Simulation summary

Ir<sub>3</sub>Co<sub>13</sub> [Cmm2] by MACE-MPA-0 (machine-learned potential) => bulk modulus B 221 GPa
Zr<sub>2</sub>V<sub>2</sub>C<sub>3</sub>N [R-3m], on the lattice of Ti2V2C3N by HSE06 => bulk modulus B 490 GPa
CaIrNi [Imma] by PET-OMat-S (machine-learned potential) => bulk modulus B 128 GPa
Ba2PbRu3O9 [R-3m] by SevenNet-l3i5 (machine-learned potential) => bulk modulus B 111 GPa
TiAl3-type Pd<sub>3</sub>In by PBEsol => bulk modulus B 173 GPa
FeCoPd [Pnma] by PET-OMat-S (machine-learned potential) => bulk modulus B 129 GPa
NbRh<sub>2</sub>Zn [I4/mmm] by PBEsol => bulk modulus B 233 GPa
SrCaMgH<sub>6</sub> [P3m1] by HSE06 => bulk modulus B 49 GPa
Pd2AgGe [P4/mmm] by MACE-MPA-0 (machine-learned potential) => bulk modulus B 123 GPa
Li<sub>2</sub>ZrF<sub>6</sub> [P-31m] by r2SCAN => bulk modulus B 66 GPa
B2 MgLa [Pm-3m] by PBEsol => bulk modulus B 37 GPa
Mo<sub>3</sub>AlC<sub>2</sub> MAX phase, on the lattice of Mo3GaC2 by PET-OMat-S (machine-learned potential) => bulk modulus B 206 GPa
RuPt<sub>4</sub>Ni<sub>3</sub> [I4/mmm] by r2SCAN => bulk modulus B 221 GPa
TiTaMo<sub>4</sub> [Cmmm] by EAM (force field) => bulk modulus B 221 GPa
La<sub>4</sub>GeAsTe<sub>2</sub> [P2/m] by PBEsol => bulk modulus B 63 GPa
FeRu<sub>2</sub>Co<sub>2</sub>Pt<sub>4</sub> [Cm] by PET-OMat-S (machine-learned potential) => bulk modulus B 88 GPa
ZrPdCuIn [F-43m], on the lattice of TiPdCuIn by PBEsol => bulk modulus B 211 GPa
Co<sub>7</sub>Ag [Fm-3m] by PBEsol => bulk modulus B 218 GPa
K2CdGeTe4 [I-42m] by MACE-MPA-0 (machine-learned potential) => bulk modulus B 15 GPa
Mn<sub>3</sub>Fe<sub>2</sub>Pd [P3m1], on the lattice of Mn3Fe2Ni by PET-OMat-S (machine-learned potential) => bulk modulus B 212 GPa
NbCo2B4 [Immm], on the lattice of CrCo2B4 by r2SCAN => bulk modulus B 465 GPa
Ba<sub>4</sub>HgPb<sub>2</sub> [R-3m] by SevenNet-l3i5 (machine-learned potential) => bulk modulus B 22 GPa
Na₂UF₆ [#71] by SevenNet-l3i5 (machine-learned potential) => bulk modulus B 39 GPa
Cu<sub>2</sub>In<sub>2</sub>SnSb [R3m] by MACE-MPA-0 (machine-learned potential) => bulk modulus B 55 GPa
ordered GeS<sub>0.2</sub>Te<sub>0.8</sub> [R-3m] by MACE-MPA-0 (machine-learned potential) => bulk modulus B 52 GPa
NaLi2LaBi2 [P-3m1] by r2SCAN => bulk modulus B 37 GPa
MgZrRuRh [P-42m] by r2SCAN => bulk modulus B 159 GPa
CsRbCaFeH<sub>6</sub> [P3m1] by r2SCAN => bulk modulus B 17 GPa
HfTa<sub>2</sub>SiC<sub>4</sub> [P3m1] by PET-MAD-S 1.6 (machine-learned potential) => bulk modulus B 194 GPa
ZrCu4Cd [F-43m], on the lattice of ZrCu4Zn by HSE06 => bulk modulus B 158 GPa
KVCl<sub>6</sub> [F-43m] by PBEsol => bulk modulus B 10 GPa
V2WSi6 [C222] by MACE-MPA-0 (machine-learned potential) => bulk modulus B 256 GPa